compound; space group; case; functional; remark; defect formation energy [eV]
Ta2Mo3CrC6; P3m1, #156; neutral carbon interstitial, 48-site supercell, all Δμ = 0 relative to the elemental phases; r2SCAN-L; doubtful: it includes the strain energy of another functional's geometry; 0.47